Pt₈Ba₈Te₈SeO₄₇ (111̄) surface (space group P1) by r2SCAN (remark: may be polar) -> surface energy 0.98 J/m²
cubic HfO₂ (111) surface (space group Fm3̄m) by r2SCAN -> surface energy 1.10 J/m²
Ta7Nb8C16Bi (space group P-1), (001) surface by r2SCAN -> surface energy 1.36 J/m²
InY₂ (112) surface (space group Pnma) by r2SCAN -> surface energy 1.11 J/m²